Simulation summary

[HSE12] orthorhombic PtSiGe (Pmn2_1): frequency of the lowest Γ-point optical mode (negative values denote imaginary frequencies) = 80.51 cm^-1
[DFT (LDA)] tetragonal YRuSi (P4/nmm): frequency of the lowest Γ-point optical mode (negative values denote imaginary frequencies) = 130.7 cm^-1